Simulation summary

With HSE06-D3(BJ)//r²SCAN+rVV10, we obtain for the reaction Hf(NO3)4 → Hf(NO3)3* + NO3* at a full inhibitor layer of aniline (bound by aniline + OH* → C6H6N* + H2O; 4.2 per nm²), less one molecule per cell, on amorphous HfO2 film surface with an areal OH density of 6.7/nm² (1.19 nm² of surface per supercell) (remark: not checked against measurements; from a constrained structure, not a true saddle; one patch of a glass that a learned potential made) a transition-state energy (relative to the separated reactants) of 0.02 eV, an activation barrier (from the adsorbed state) of 0.80 eV and a shift of the transition-state energy by the inhibitor (inhibited less uninhibited surface, each at its best site) of 2.30 eV.
Calculations on the reaction Mo(CO)6 → Mo(CO)5* + CO* at a full inhibitor layer of (dimethylamino)dimethyl(octyl)silane (bound by SiMe2(nOct)(NMe2) → SiC11H26N* + CH3*; 1.3 per nm²) on clean W(110) (1.48 nm² of surface per supercell) with rev-vdW-DF2//r²SCAN+rVV10 (remark: not checked against measurements; the inhibitors move aside, over an unknown barrier; the top may be a constrained point on the way into the layer) yield a transition-state energy (relative to the separated reactants) of 0.08 eV and a shift of the transition-state energy by the inhibitor (inhibited less uninhibited surface, each at its best site) of 4.92 eV.